Within LAK on r2SCAN geometries, a Ga atom (bonded to 4 O; 3.59 Å from the defect) at interstitial H (charge -1; as a hydroxyl; nearest metals Zn at 2.5 Å, In at 2.8 Å, Ga at 2.9 Å, In at 2.9 Å and Ga at 3.5 Å) in amorphous InGaZnO4 with a low mass density of 4.75 g cm⁻³ (remark: such values missed their lab check; a learned potential made the glass; it may ionize in a larger cell; metals trap two of the electrons, and in HSE06 such forms are almost never as stable as charge +1; includes a lasting rearrangement of the glass) is found to have a gallium-71 quadrupolar coupling C_Q of 12.7 MHz.

A Ga atom (bonded to 5 O; 3.34 Å from the defect) at an O vacancy (charge 0; the missing O was bonded to 3 Ga; nearest metals Ga at 1.3 Å, Ga at 1.7 Å, Ga at 2.4 Å, Ga at 3.3 Å and Ga at 3.7 Å) in a-Ga2O3 was studied in HSE06 on r2SCAN geometries (remark: such values missed their lab check; a learned potential made the glass), where its gallium-71 quadrupolar coupling C_Q equals 12.6 MHz.

A Ga atom (bonded to 4 O at 1.81 to 1.95 Å) in In-Ga-Zn oxide (amorphous, 2:2:1 metal atomic ratio) (undefected host, quenched structure no. 6) was studied in r2SCAN (remark: such values missed their lab check; a learned potential made the glass), where its gallium-71 quadrupolar coupling C_Q equals -20.8 MHz and its EFG tensor asymmetry equals 0.89.

Within HSE06 on r2SCAN geometries, a Ga atom (bonded to 4 O; 3.46 Å from the defect) at an O vacancy (charge +2; the missing O was bonded to 2 In and 1 Zn; nearest metals In at 2.2 Å, Zn at 2.4 Å, In at 2.4 Å, In at 3.1 Å and Zn at 3.2 Å) in In-Ga-Zn oxide (amorphous, 2:1:1 metal atomic ratio) (remark: such values missed their lab check; a learned potential made the glass) is found to have a gallium-71 quadrupolar coupling C_Q of 27.3 MHz.

A Ga atom (bonded to 4 O at 1.80 to 1.91 Å) in amorphous gallium zinc oxide with an atomic Ga:Zn ratio of 1:2 (undefected host, quenched structure no. 2) was studied in r2SCAN with semicore states (remark: such values missed their lab check; a learned potential made the glass), where its gallium-71 quadrupolar coupling C_Q equals -20.9 MHz.

Within HSE06 on r2SCAN geometries, a Ga atom (bonded to 4 O at 1.80 to 1.86 Å) in amorphous In-Ga-Zn oxide (In:Ga:Zn = 1:2:1) (defect-free, quenched sample 1) (remark: such values missed their lab check; a learned potential made the glass) is found to have a gallium-71 quadrupolar coupling C_Q of -10.6 MHz.

Within HSE06 on r2SCAN geometries, a Ga atom (bonded to 4 O; 2.81 Å from the defect) at an O vacancy holding one H (charge +1; as H on metal; the missing O was bonded to 2 In, 1 Ga and 1 Zn; nearest metals Zn at 1.8 Å, In at 2.0 Å, In at 2.1 Å, Ga at 2.8 Å and Ga at 3.5 Å) in In-Ga-Zn oxide (amorphous, 3:1:2 metal atomic ratio) (remark: such values missed their lab check; a learned potential made the glass; the sign means little, as η is near 1) is found to have a gallium-71 quadrupolar coupling C_Q of -14.4 MHz.

Within r2SCAN with semicore states, a Ga atom (bonded to 5 O at 1.86 to 2.03 Å) in amorphous indium gallium oxide with an atomic In:Ga ratio of 2:1 (undefected host, quenched structure no. 2) (remark: such values missed their lab check; a learned potential made the glass) is found to have a gallium-71 quadrupolar coupling C_Q of 20.7 MHz.

Within HSE06 on r2SCAN geometries, a Ga atom (bonded to 5 O; 3.46 Å from the defect) at interstitial H (charge -1; as H on metal; nearest metals Ga at 1.6 Å, Zn at 1.8 Å, Ga at 3.0 Å, Ga at 3.3 Å and Zn at 3.4 Å) in In-Ga-Zn oxide (amorphous, 1:3:2 metal atomic ratio) (remark: such values missed their lab check; a learned potential made the glass; usually not the lowest form at this charge; the sign means little, as η is near 1) is found to have a gallium-71 quadrupolar coupling C_Q of -13.8 MHz.

A Ga atom (bonded to 4 O; 3.44 Å from the defect) at an O vacancy holding two H (charge 0; as two H on metals; the missing O was bonded to 3 In and 1 Ga; nearest metals In at 2.2 Å, In at 2.2 Å, In at 2.2 Å, Ga at 2.3 Å and In at 3.1 Å) in amorphous In-Ga-Zn oxide (In:Ga:Zn = 4:1:1) was studied in HSE06 on r2SCAN geometries (remark: such values missed their lab check; a learned potential made the glass; the sign means little, as η is near 1), where its gallium-71 quadrupolar coupling C_Q equals 18.3 MHz.

A Ga atom (bonded to 4 O; 3.16 Å from the defect) at an O vacancy (charge +2; the missing O was bonded to 2 Ga and 1 Zn; nearest metals Ga at 2.1 Å, Zn at 2.4 Å, Zn at 3.1 Å, Ga at 3.2 Å and Zn at 3.5 Å) in In-Ga-Zn oxide (amorphous, 1:1:2 metal atomic ratio) was studied in HSE06 on r2SCAN geometries (remark: such values missed their lab check; a learned potential made the glass; the sign means little, as η is near 1), where its gallium-71 quadrupolar coupling C_Q equals 20.3 MHz.

A Ga atom (bonded to 4 O; 3.75 Å from the defect) at interstitial H (charge +1; as a hydroxyl; nearest metals Zn at 2.4 Å, Zn at 2.4 Å, In at 2.6 Å, Zn at 2.8 Å and Zn at 2.9 Å) in In-Ga-Zn oxide (amorphous, 3:1:1 metal atomic ratio) was studied in LAK on r2SCAN geometries (remark: such values missed their lab check; a learned potential made the glass), where its gallium-71 quadrupolar coupling C_Q equals -24.1 MHz.